Calculated properties

Rb2HgF4 (space group I4/mmm), at 2 GPa by DFT (r2SCAN) => electron effective mass 0.61 m_0
SnO2 (space group C2221) by HSE06@PBE => theoretical lowest direct bandgap 3.837 eV; vs experiment: SnO2 (tetragonal, P42/mnm): band gap = 3.6 eV